Calculated properties

r²SCAN+D3(BJ)-ATM predicts that CuAg$_{3}$(11$\bar{2}$0) in #166 (t$_{film}$ = 7.0 Å) has an electronic density of states near the Fermi level (within about 0.2 eV) of 0.255 states/eV per atom.
HSE06 predicts that ordered Ba$_{0.75}$Sr$_{0.25}$ in #187 has an electronic density of states near the Fermi level (within about 0.2 eV) of 1.254 states/eV per atom and an average electron speed at the Fermi level of 2.356 10⁵ m/s.
HSE12 gives the (10-10) surface of TiTaAl in P63/mmc (3.9 Å film) an electronic density of states near the Fermi level (within about 0.2 eV) of 0.647 states/eV per atom.
v2-sregTM predicts that the (0001) surface of RhNi3 in P63/mmc (4.1 Å film) has an electronic density of states near the Fermi level (within about 0.2 eV) of 1.210 states/eV per atom, a spin polarization near the Fermi level of -70.12 % and a maximum atom-resolved spin moment of 0.925 Bohr magnetons.
HSE06 predicts that CuZr$_{2}$Si$_{4}$(001) in #63 (t$_{film}$ = 9.2 Å) has an electronic density of states near the Fermi level (within about 0.2 eV) of 0.347 states/eV per atom.
r²SCAN gives CuCo$_{2}$Nb in #225 an electronic density of states near the Fermi level (within about 0.2 eV) of 0.340 states/eV per atom and an average electron speed at the Fermi level of 3.370 10⁵ m/s.
vdW-DF2 gives a (001) film of Hf2Ta3 (about 9 Å thick ({433} on the underlying cubic axes), with Ti for the outermost Hf) an electronic density of states near the Fermi level (within about 0.2 eV) of 1.326 states/eV per atom.
PBEsol gives a film with its surfaces parallel to the (100) planes of NiFeCaAs$_{2}$ (≈8-Å-thick layer) (remark: not the ground state) an electronic density of states near the Fermi level (within about 0.2 eV) of 0.790 states/eV per atom, a spin polarization near the Fermi level of -18.86 % and a maximum atom-resolved spin moment of 1.498 Bohr magnetons.
r²SCAN predicts that a film with its surfaces parallel to the (010) planes of Sc$_{6}$SiSe$_{5}$ (thickness ≈ 12 Å, indexed as {110} in the underlying cubic cell, Y substituted for the outermost Sc) has an electronic density of states near the Fermi level (within about 0.2 eV) of 0.532 states/eV per atom.
HSE06 gives InAuLu(10$\bar{1}$0) in #189 (t$_{film}$ = 20.0 Å) an electronic density of states near the Fermi level (within about 0.2 eV) of 0.304 states/eV per atom.
BEEF-vdW predicts that the (110) surface of tetragonal GeP in I4mm (10.0 Å film) has an electronic density of states near the Fermi level (within about 0.2 eV) of 0.350 states/eV per atom.
r²SCAN+rVV10 gives trinickel silicide(100) in #139 (t$_{film}$ = 3.5 Å) an electronic density of states near the Fermi level (within about 0.2 eV) of 0.860 states/eV per atom.
HSE06 predicts that cobalt(0001) in #191 (t$_{film}$ = 8.8 Å) (remark: doubtful: the run may have ended in a false, metastable or unconverged electronic or spin state) has an electronic density of states near the Fermi level (within about 0.2 eV) of 0.170 states/eV per atom, a spin polarization near the Fermi level of 16.18 % and a maximum atom-resolved spin moment of 2.177 Bohr magnetons.
PBEsol predicts that AgAu$_{4}$ in #12 has an electronic density of states near the Fermi level (within about 0.2 eV) of 0.270 states/eV per atom.
r²SCAN predicts that Sn$_{2}$InPd$_{2}$RhY$_{3}$ in #38 has an electronic density of states near the Fermi level (within about 0.2 eV) of 0.478 states/eV per atom.
MS-B86bl predicts that ZrHfCSi(110) in #123 (t$_{film}$ = 10.0 Å) has an electronic density of states near the Fermi level (within about 0.2 eV) of 0.176 states/eV per atom.